Simulation summary

Ir₄P₃N₅ (P1) by AM05 (remark: doubtful: it includes the strain energy of another functional's geometry) -> energy of mixing ΔE_mix (reference states: IrN₂ and IrP₂, both in space group P21/c) 85.32 meV per atom